DFT results

* GaFeLi2F7 (space group Imma): DFT (r2SCAN) largest spin moment on one atom 3.690 μB
* Ag4HgGe2S7 (space group Cc): GW (G0W0 from r2SCAN) calculated smallest direct gap 1.575 eV
* PdPtSi2 (space group P4mm), +1% uniaxial strain along [100]: SOGGA volume 14.0 Å³ per atom
* Rb2TeCl4Br2 (space group I4/mmm): vdW-DF3-opt1 mean electron mass 0.44 electron masses